{"compound": "InAl₃STe₅", "space_group": "Cm", "method": "r2SCAN+rVV10", "calculated E_gap [eV]": 1.1}
{"compound": "Zr₂Ir₂Al₃Ga", "space_group": "Cm", "method": "r²SCAN", "density of states within about 0.2 eV of the Fermi energy [states/eV per atom]": 0.437}